DFT results

- W_In with added H near the a-Al2O3/a-In3GaZn2O8 interface, 6.5 Å into the amorphous In3GaZn2O8 from interface 1: HSE (remark: one site in one model) net spin magnetic moment in charge state +3 1 μ_B, largest atomic Hirshfeld spin population, on W, charge state +3 0.76 μ_B
- an O vacancy near the interface of orthorhombic Hf0.5Zr0.5O2(100) on amorphous SiO2, 1.8 Å into the orthorhombic Hf0.5Zr0.5O2 from interface 2, at a site bonded to 1 Hf + 2 Zr: HSE (remark: one site in one model) net spin magnetic moment in charge state 0 0.00 μ_B, minimum Zr–Zr distance across the vacancy (q = 0) 3.26 Å
- O-vacancy defect with NH added, near the a-Al2O3/a-InGaZnO4 heterointerface, 1.5 Å into the amorphous InGaZnO4 from interface 1: HSE (remark: one site in one model; the passivant doesn't stay bonded at the defect) net spin magnetic moment in charge state +4 2 μ_B, largest atomic Hirshfeld spin population, on N, charge state +4 1.00 μ_B
- an O vacancy with added 2 H near the interface of amorphous HfO2 on amorphous InGaZn4O7, 0.9 Å into the amorphous InGaZn4O7 from interface 2: HSE (remark: one site in one model; the passivant doesn't stay bonded at the defect; the defect moves or rebonds away from this site; its depth differs with its charge) net spin magnetic moment in charge state +3 1 μ_B, largest atomic Hirshfeld spin population, on In, charge state +3 0.31 μ_B
- N dangling bond (backed by two Si) with S in place of the N near the interface of SiO2 on Si3N4, 6.0 Å into the amorphous Si3N4 from interface 2: HSE (remark: one site in one model) net spin magnetic moment in charge state +2 0.00 μ_B, S–N bond length, the shortest bond of the S atom, in charge state +2 1.746 Å, partial charge of the sulfur atom from intrinsic atomic orbitals, charge state +2 0.02 e
- hydrogen interstitial close to the amorphous HfO2/amorphous InGaZnO4 interface, 3.3 Å into the amorphous HfO2 from interface 2, bonded to 1 O at charge +1, bonded to 1 Hf + 1 In at charge -1: HSE (remark: one site in one model; its depth differs with its charge) net spin magnetic moment in charge state -1 0.00 μ_B, H–In bond length, the shortest bond of the H atom, in charge state -1 1.723 Å, partial charge of the hydrogen atom from intrinsic atomic orbitals, charge state -1 -0.17 e
- an O vacancy with added F near the interface of amorphous HfO2 on amorphous In3GaZn2O8, 1.2 Å into the amorphous In3GaZn2O8 from interface 1: HSE (remark: one site in one model) net spin magnetic moment in charge state +1 0.00 μ_B, F–In bond length, the shortest bond of the F atom, in charge state +1 2.083 Å, partial charge of the fluorine atom from intrinsic atomic orbitals, charge state +1 -0.51 e
- C dangling bond with threefold Si back-bonding near the nitrided SiO2/4H-SiC interfaces on the polar c-plane faces, 1.0 Å into the 4H-SiC from interface 2, the C face, (000-1), of 4H-SiC against nitrided SiO2: HSE (remark: one site in one model) net spin magnetic moment in charge state 0 1 μ_B, C–Si bond length, the shortest bond of the C atom, in charge state 0 1.848 Å, partial charge of the carbon atom from intrinsic atomic orbitals, charge state 0 -0.81 e, largest atomic Hirshfeld spin population, on C, charge state 0 0.61 μ_B